Computed values

At the HSE06 hybrid DFT level, an O atom (bonded to 1 Si at 1.65 Å and 2 Hf at 2.01 to 2.28 Å; 0.5 Å into the amorphous HfO2 from the interface) in a stack of HfO2 on SiO2 (both amorphous, model 2) (remark: one small model of the interface) shows a ground-state O partial charge from intrinsic atomic orbitals of -0.83 e.
At the HSE06 hybrid DFT level, an O atom (bonded to 4 Hf at 2.08 to 2.25 Å; 2.2 Å into the amorphous HfO2 from the SiO2/HfO2 interface nearest the channel's lower face) in a stack of HfO2 on Si(001) with a nitrided SiO2 interfacial layer (remark: one small model of the interface) shows a ground-state O partial charge from intrinsic atomic orbitals of -0.76 e.
According to HSE06 hybrid DFT, an O atom (bonded to 1 H at 0.96 Å and 1 Si at 1.61 Å with an angle of 121°; 5.3 Å into the amorphous SiO2 from the interface) in a stack of SiO2/Si(001) (model 3) (remark: one small model of the interface) has a ground-state O partial charge from intrinsic atomic orbitals of -0.86 e.
According to HSE06 hybrid DFT, an O atom (bonded to 2 Ge at 1.76 Å with an angle of 143°; 1.7 Å into the Ge from the interface) in a stack of GeO2/Ge(001) (model 2) (remark: one small model of the interface) has a ground-state O partial charge from intrinsic atomic orbitals of -0.82 e.
According to HSE06 hybrid DFT, an O atom (bonded to 2 Si at 1.59 to 1.64 Å with an angle of 155°; 2.7 Å from the defect's centre; 0.3 Å into the amorphous SiO2 from the interface) at an O vacancy with added N (charge -1; 0.1 Å into the Si0.5Ge0.5 from the interface) in a stack of SiO2/Si0.5Ge0.5(001) strained to Si (remark: one small model of the interface; the alloy is an ordered stand-in; includes a wider rearrangement of the stack; atoms move off their sites) has a ground-state O partial charge from intrinsic atomic orbitals of -0.92 e.
According to HSE06 hybrid DFT, an O atom (bonded to 2 Si at 1.63 to 1.64 Å with an angle of 115°; 5.7 Å into the amorphous SiO2 from the interface at the C face (000-1) of 4H-SiC) in a stack of nitrided SiO2 on the polar faces of 4H-SiC (remark: one small model of the interface) has a ground-state O partial charge from intrinsic atomic orbitals of -0.93 e.
At the HSE06 hybrid DFT level, an O atom (bonded to 3 Zr at 2.06 to 2.12 Å; 4.9 Å from the defect's centre; 4.0 Å into the amorphous ZrO2 from the interface) at an O vacancy (charge 0; 0.3 Å into the amorphous Al2O3 from the interface) in a stack of a-ZrO2-coated a-Al2O3 (remark: one small model of the interface) shows a ground-state O partial charge from intrinsic atomic orbitals of -0.78 e.
According to HSE06 hybrid DFT, an O atom (bonded to 1 Al at 1.83 Å and 2 Hf at 2.06 to 2.12 Å; 1.6 Å from the defect's centre; 1.3 Å into the amorphous HfO2 from the interface) at an O vacancy (charge +2; 1.7 Å into the amorphous HfO2 from the interface) in a stack of amorphous HfO2 on amorphous Al2O3 (remark: one small model of the interface; includes a wider rearrangement of the stack) has a ground-state O partial charge from intrinsic atomic orbitals of -0.79 e.